Simulation summary

At the r²SCAN level, the (100) surface of FePt4Ni3 in I4/mmm (9.5 Å film) shows a WF of 5.13 eV.

At the r2SCAN+rVV10 level, an Ir5Cr(110) slab in P4/mmm (film thickness 7.6 Å) shows a WF of 5.42 eV.

According to HSE06, an InNiY2(110) slab in P4/mmm (film thickness 7.2 Å) has a WF of 3.38 eV.

At the PBEsol level, a Pt2B(10-11) slab in P6_3/mmc (film thickness 9.8 Å) shows a WF of 5.19 eV.

According to r²SCAN, an Al6Ni(10-11) slab in R-3 (film thickness 13.8 Å) has a WF of 4.15 eV.

At the HISS level, a Cu2NiPd3(110) slab in P4/mmm (film thickness 4.1 Å) (remark: doubtful) shows a WF of 4.85 eV.

According to PBEsol, a (100) film of RuRh3 (about 8 Å thick) has a WF of 5.22 eV.

According to r²SCAN, a Br_Se center (site 1 of 5) in a sheet of W4NbS5Se5 (sublattice concentration 1/10) (remark: doubtful) has a WF of 5.43 eV.